First-principles data

Mg1 Se2 Zn1 (space group P$\bar{4}$m2, tetragonal); PET-OMAD-S (machine-learned potential); ΔH$_{mix}$ relative to ZnSe (F$\bar{4}$3m) and MgSe (F$\bar{4}$3m) 15.08 meV per atom